DFT results

compound, symmetry, case, functional, remark, result
cubic HfMo, Fd3̄m, -, HSE, -, mean density of states in a window of roughly ±0.2 eV centred on E_F 0.870 states/eV per atom; mean Fermi velocity ⟨v_F⟩ 6.215 10⁵ m/s
SrNiAuCd, R3m, on the lattice of SrNiAuZn, DFT-LDA, -, mean density of states in a window of roughly ±0.2 eV centred on E_F 0.396 states/eV per atom; mean Fermi velocity ⟨v_F⟩ 5.526 10⁵ m/s
TiTaPd2Si2, Amm2, on the lattice of TiTaNi2Si2, rVV10, -, mean density of states in a window of roughly ±0.2 eV centred on E_F 0.610 states/eV per atom
orthorhombic BaTl₂, Imma, -, HSE, -, mean density of states in a window of roughly ±0.2 eV centred on E_F 0.249 states/eV per atom
tetragonal LiYSe₂, P4/mmm, constrained to the LiYS₂ lattice, GGA-PBEsol, -, mean density of states in a window of roughly ±0.2 eV centred on E_F 0.141 states/eV per atom
trigonal Si₂GeSn, P3m1, -3% (101̄0) biaxial strain, HISS+SOC, -, mean density of states in a window of roughly ±0.2 eV centred on E_F 0.061 states/eV per atom
rhombohedral Ba₂PtGa, R3m, -, TM, -, mean density of states in a window of roughly ±0.2 eV centred on E_F 1.098 states/eV per atom
monoclinic CsRbAuF₆, Cm, -, GGA-PBEsol, "doubtful: the average over energy may be far from the value at the Fermi level itself, and can even change the other way", mean density of states in a window of roughly ±0.2 eV centred on E_F 0.591 states/eV per atom
orthorhombic Pt₄AgTiCu₄, Pmmm, -3% (100) biaxial strain, r²SCAN, -, mean density of states in a window of roughly ±0.2 eV centred on E_F 0.400 states/eV per atom; E_strain 16.66 meV/atom; mean in-plane stress σ_∥ (positive = tensile) -6.335 GPa
orthorhombic Ir₂RhAl₃, Cmmm, -2% (001) biaxial strain, PBEsol+SOC, "doubtful: the average over energy may be far from the value at the Fermi level itself, and can even change the other way", mean density of states in a window of roughly ±0.2 eV centred on E_F 0.291 states/eV per atom
tetragonal MnFe₂Al₃, P4/mmm, -, r²SCAN, doubtful: it relaxed to a cell whose proportions differ from the given one's by over 8%, mean density of states in a window of roughly ±0.2 eV centred on E_F 0.708 states/eV per atom; degree of spin polarisation around E_F -55.87 %; elastic stiffness constant C11 25.19 GPa; elastic stiffness constant C12 225.6 GPa; elastic stiffness constant C13 72.11 GPa; elastic stiffness constant C33 170.3 GPa
orthorhombic TiNb₅, Cmmm, -, r²SCAN, -, mean density of states in a window of roughly ±0.2 eV centred on E_F 1.461 states/eV per atom
hexagonal Hf₃ZrC₂N₂, P6̄m2, -, DFT-LDA, -, mean density of states in a window of roughly ±0.2 eV centred on E_F 0.241 states/eV per atom
hexagonal Hf₄InSnN₂, P6̄m2, -, BEEF-vdW, -, mean density of states in a window of roughly ±0.2 eV centred on E_F 0.399 states/eV per atom
YHf2N3, P-3m1, +2% uniaxial strain along [0001], r²SCAN, -, mean density of states in a window of roughly ±0.2 eV centred on E_F 0.250 states/eV per atom; E_strain 5.722 meV/atom; σ_uniaxial (tensile > 0) 7.336 GPa
tetragonal Hf₂PdPt₃, P4mm, constrained to the Hf₂PdAu₃ lattice, HSE, -, mean density of states in a window of roughly ±0.2 eV centred on E_F 0.463 states/eV per atom